DFT results

crystal, space group, case, functional, theoretical min. direct gap [eV]
Zn3S2Te, #156, -1.5% (0001) biaxial strain, HSE06 hybrid DFT, 1.204
SrYAgSe3, #63, -, HSE06 hybrid DFT, 2.425